First-principles data

formula	space group	case	theory	remark	result
Ge4N4OS	Cm, no. 8	+2% axial strain in the [010] direction	LDA	doubtful	harmonic mean of the directional hole effective masses 2.140 m0
ordered CdSe0.25Te0.75	Pmm2, no. 25	biaxially strained by -4.5% in the (100) plane	GGA-PBEsol	-	harmonic mean of the directional hole effective masses 0.147 m0; E(ε) − E(0) 28.59 meV per atom; ⟨σ∥⟩ (tension positive) -2.945 GPa
ordered Cd0.5Zn0.5S	P-3m1, no. 164	-	rev-vdW-DF2	-	harmonic mean of the directional hole effective masses 1.154 m0
NaLaScNbO6	C2/m, no. 12	ε = +3% along [100], all other strain components zero	r²SCAN	doubtful	harmonic mean of the directional hole effective masses 3.622 m0
PtSe2	-	sheet, -2.4% in-plane uniaxial strain perpendicular to the shortest lattice vector	PW91	-	harmonic mean of the directional hole effective masses 1.664 m0
ordered Ga0.75Al0.25P0.75As0.25	Cm, no. 8	+3% axial strain in the [010] direction	WC	-	harmonic mean of the directional hole effective masses 0.183 m0; E(ε) − E(0) 6.961 meV per atom; uniaxial normal stress (compression negative) 3.502 GPa
ordered Ge0.5Sn0.5O2	F-43m, no. 216	-	r²SCAN	doubtful	harmonic mean of the directional hole effective masses 2.623 m0
GaAlP2	P3m1	-0.8% uniaxial strain along [0001]	BLYP	-	harmonic mean of the directional hole effective masses 0.298 m0